Computed values

Q: What does HSE06@PBE give for Al₂TeSe (R3m, #160)?
A: The calculated max. energy gap near E_F is 1.428 eV and the calculated ε(lowest unoccupied) − ε(highest occupied) is 1.428 eV.